Computed values

formula & system & method & remark & result \\
\hline
1T-HfS$_{2}$ monolayer, free-standing, with one top-side S point vacancy and one Rh atom & at the top of the penetration barrier & r2SCAN+rVV10 & - & vertical displacement from the sheet midplane, upward positive 0.03 Å; Bader effective charge of Rh, positive for electron loss -0.55 e; local magnetic moment on the Rh atom from Hirshfeld partitioning 0.20 μ_B; total spin magnetic moment 1 μ_B; shortest Rh–Hf distance d$_{min}$ 2.45 Å; shortest Rh–S distance d$_{min}$ 2.56 Å \\
a-Si$_{3}$N$_{4}$ with 4.3 NH$_{2}$/nm² and 4.3 NH/nm² & Cl atom (bonded to B; one of 3 alike) of intact adsorbed BCl3, adsorption density 0.86 nm⁻² & HSE06 ΔSCF on r2SCAN+rVV10 geometries & its lab check passed, but had no case like this; one small patch, and a learned potential made the glass; the surface is metastable, as it has a lower form & Cl 2p3/2 XPS peak position on a binding-energy scale zeroed at the adsorbate-free surface's vacuum level and calibrated with one measured line 202.84 eV \\
amorphous In-Ga-Zn oxide (In:Ga:Zn = 2:1:3) & O atom (bonded to 1 Ga and 2 Zn; 2.69 Å from the defect) at an O vacancy holding one H (charge -1; as H on metal; the missing O was bonded to 1 In, 1 Ga and 2 Zn; nearest metals In at 1.9 Å, Ga at 1.9 Å, Zn at 2.4 Å, Zn at 2.4 Å and Zn at 3.4 Å) & LAK on r2SCAN geometries & such values missed their lab check; a learned potential made the glass; it may ionize in a larger cell; metals trap two of the electrons, and in HSE06 such forms are almost never as stable as charge +1 & NQCC C_Q for ¹⁷O -1.97 MHz \\
atomic Cl adsorbed on GaN(0001), with three Cl for every four top Ga atoms & coverage 0.95 per nm² & ωB97M-V//r2SCAN+rVV10 & not checked against measurements; the slab has an unscreened polarization field; at best metastable, as a reacted form is lower in r2SCAN+rVV10 & adsorption energy (negative if bound) -0.43 eV; energy of adsorption from half an isolated Cl$_{2}$ molecule 0.82 eV \\
(0001)-oriented wurtzite Ga$_{0.67}$Sc$_{0.33}$N between short-circuited titanium-terminated TiN(111) electrodes & 8 cation planes thick, ordered alloy with zigzag chains of the rarer cation, rock-salt TiN strained to fit the film, single domain, at the interface that the polarization points away from & r2SCAN+rVV10 & not checked against measurements; an interface reacted & N$_{contacts}$/A for Sc(film)–Ti(electrode) 10.6 per nm²; shortest Sc(film)–Ti(electrode) distance 2.95 Å; average Sc(film)–Ti(electrode) contact distance 3.00 Å \\
low-density a-InGaZnO$_{4}$ (ρ = 5.24 g/cm³) & In atom (bonded to 5 O; 3.74 Å from the defect) at an O vacancy holding one H (charge -1; as H on metal; the missing O was bonded to 2 In, 1 Ga and 1 Zn; nearest metals Zn at 1.8 Å, Ga at 1.9 Å, In at 2.0 Å, In at 2.6 Å and In at 3.8 Å) & r²SCAN & not checked against measurements; a learned potential made the glass; it may ionize in a larger cell; metals trap two of the electrons, and in HSE06 such forms are almost never as stable as charge +1; without the cell's charged background, about 0.2 eV higher per unit of positive charge; with the core hole its sign may differ & ΔE$_{B}$(In 1s, initial state) with respect to the pristine-film In average -0.39 eV; In 1s binding energy shift without final-state effects, relative to the same atom in the absence of the defect 0.22 eV \\
wurtzite AlN with 8.33% Y on the cation sublattice & fully relaxed Al$_{44}$Y$_{4}$N$_{48}$ supercell, one special quasi-random structure & GGA-PBEsol & not checked against measurements & unit-cell dimension a 3.174 Å; unit-cell parameter c 5.025 Å \\
transition state of the gas-phase reaction Hf(CH3O)3Cp + cyclo[OSiH2OSiH2OSiH2] → Hf(OSiH2OSiH2OSiH2(cyclo[CHCHCHCHCH]))(CH3O)3 & singlet path; second reactant: a molecular model of a siloxane ring of three Si; surface modeled: silica & ωB97X-D3(BJ) & - & imaginary-mode wavenumber (magnitude) 114 cm-1; bond length d_C–Si of the additional bond between the two reacting species 2.45 Å; Mayer bond index of the additional C–Si bond joining the two reactants 0.25; sum of Hirshfeld charges on the atoms of the first reactant 0.22 e \\
3L WSe$_{2}$ (AbA BaB AbA) & anion positions in capital letters, lowest atomic plane first & HSE06 on r2SCAN+rVV10 geometries & not checked against measurements & difference in mean electrostatic potential at the atomic sites (layer 2 minus layer 1, counted from the bottom) 7.4 mV; difference in mean electrostatic potential at the atomic sites (layer 3 minus layer 2, counted from the bottom) -7.4 mV \\
the aqueous cleavage of the Si-Cl bond of SiH(SiH3)2-Cl (a cluster model of silicon after a halogen's etch) by acid hydrolysis with H3O⁺ & 3 further explicit waters, etchant at 1 mol/L, direct path with no adduct & ωB97M-V/SMD//B3LYP-D4 & this method missed its lab check; the change with temperature is unreliable; probably too high, as the hydronium must stay beside the bond & Gibbs free energy of activation ΔG‡ at 80 °C for the greatest climb from the reactants or any previously reached minimum 110.5 kJ/mol; lg(k/s⁻¹) per bond from Eyring theory at 80 °C and c(etchant) = 1 mol/L -3.5; Gibbs free energy of activation ΔG‡ at 160 °C for the greatest climb from the reactants or any previously reached minimum 126.6 kJ/mol; lg(k/s⁻¹) per bond from Eyring theory at 160 °C and c(etchant) = 1 mol/L -2.3 \\
a-InGaZnO (In:Ga:Zn = 3:1:1) & O atom (bonded to 2 In and 1 Ga; 2.71 Å from the defect) at interstitial H (charge -1; as H on metal; nearest metals In at 1.7 Å, In at 2.1 Å, In at 3.1 Å, In at 3.5 Å and Ga at 4.0 Å) & r²SCAN & not checked against measurements; a learned potential made the glass; usually not the lowest form at this charge; includes a lasting rearrangement of the glass; without the cell's charged background, about 0.2 eV higher per unit of positive charge; with the core hole its sign may differ & ΔE$_{B}$(O 1s, initial state) with respect to the pristine-film O average 0.28 eV; O 1s binding energy shift without final-state effects, relative to the same atom in the absence of the defect 0.05 eV \\
reaction Si(OH)F$_{2}$-SiH$_{3}$ + F⁻ (Si-Si cleavage, aqueous, Si cluster model) & associative attack at 1 molar etchant, with 3 more water molecules included explicitly & PBE0-D3(BJ)/SMD//B3LYP-D4 & this method missed its lab check & Gibbs free energy of activation ΔG‡ at 25 °C for the greatest climb from the reactants or any previously reached minimum 71.0 kJ/mol; lg(k/s⁻¹) per bond from Eyring theory at 25 °C and c(etchant) = 1 mol/L 0.3 \\
one aluminum atom incorporated on the molybdenum sublattice of Mo$_{3}$Si at 1.5 Å below the silicon-terminated (110) face & - & rev-vdW-DF2 & - & signed vertical distance of Al above the clean slab's top atoms -1.31 Å; off-site relaxation distance of aluminum 0.22 Å; shortest Al–Mo distance 2.47 Å; shortest Al–Si distance 2.57 Å; AIM atomic charge q_Al 1.64 e; largest atomic displacement in the host lattice 0.07 Å \\
bond scission of adsorbed CH$_{3}$CNHCH that gives CH$_{3}$CNHC* and H* on ruthenium (0001) & - & harmonic transition-state theory on rev-vdW-DF2 & this method missed its lab check on barriers & decadic logarithm of the forward rate coefficient in s⁻¹ at 200 °C 9.8; decadic logarithm of the forward rate coefficient in s⁻¹ at 300 °C 10.4; decadic logarithm of the forward rate coefficient in s⁻¹ at 400 °C 10.8; base-10 logarithm of the per-site reverse rate constant in s⁻¹ at 300 °C and unit coverages 7.1 \\
surface reaction Al(CH$_{2}$CHCH$_{2}$)I$_{2}$_ads → Al(CH$_{2}$CHCH$_{2}$)I_ads + I_ads on RhAl(110), Al/Rh termination & - & optB88-vdW//rev-vdW-DF2 & this method puts whole depositions too far uphill & reaction energy at infinite separation of the adsorbed species -0.02 eV \\
SiO$_{2}$/Si(001) interface & Si dangling bond (backed by three Si, a model of the Pb1 centre) with added SH near the interface, d$_{int}$ = 0.7 Å (in Si, from interface #2) & HISS & one site in one model; the site was built around H, so may be tight; a lower structure may be missing; not checked against measurements & SH binding energy (positive = bound) vs. the free radical, charge state 0 before and after 2.76 eV; binding energy (positive if bound) relative to a free SH radical (Fermi level at the VBM of Si) 2.76 eV; binding energy (positive if bound) relative to a free SH radical (Fermi level at mid-gap of Si) 2.76 eV; binding energy (positive if bound) relative to a free SH radical (Fermi level at the CBM of Si) 2.64 eV \\